With r2SCAN, we obtain for the (21-30) HfZr2 surface (P6/mmm, No. 191) a surface energy of 2.1 J/m².
With r2SCAN, we obtain for the (120) face of hermannroseite (CaCu(PO4)(OH)) a surface energy of 0.8 J/m².
With r2SCAN, we obtain for the (010) MoGaAl surface (Cmcm, No. 63) a surface energy of 1.4 J/m².
With r2SCAN+U, we obtain for the (111) molybdenum dioxide surface (Pbcn, No. 60) a surface energy of 1.2 J/m².
Calculations on the (110) beta-molybdenum trioxide surface (P21/c, No. 14) with r2SCAN yield a surface energy of 0.4 J/m².
With r2SCAN, we obtain for the (201) barium dititanate surface (C2, No. 5) a surface energy of 1.0 J/m².
With r2SCAN+rVV10, we obtain for the (100) AgC2O2 surface (P21/c, No. 14) a surface energy of 0.3 J/m².
With r2SCAN+rVV10, we obtain for the (01-11) LuScSb2 surface (P-3m1, No. 164) a surface energy of 1.2 J/m².
Calculations on the (110) Na6LiAl3Ge2O12 surface (Pc, No. 7) with r2SCAN (remark: perhaps lowered by a distortion) yield a surface energy of 1.2 J/m².
Calculations on the (100) Mg3Zn8AlTe12 surface (P1, No. 1) with r2SCAN (remark: may be polar) yield a surface energy of 0.4 J/m².
With r2SCAN+rVV10, we obtain for the (10-4) TiGe2F8 surface (Pc, No. 7) a surface energy of 0.3 J/m².
Calculations on the (001) BaSrCaH4Cl2 surface (P4/nmm, No. 129) with r2SCAN yield a surface energy of 0.2 J/m².
With r2SCAN, we obtain for the (111) La2Po2O7 surface (Fd-3m, No. 227) (remark: perhaps lowered by a distortion) a surface energy of 0.7 J/m².
With r2SCAN, we obtain for the (10-11) Cd4Ta3SbO14 surface (R-3m, No. 166) (remark: may be polar) a surface energy of 1.4 J/m².
With r2SCAN, we obtain for the (21-31) TbCrSi surface (P-62m, No. 189) a surface energy of 1.5 J/m².
Calculations on the (001) PdRuSbTe3 surface (P21, No. 4) with r2SCAN+rVV10 yield a surface energy of 0.7 J/m².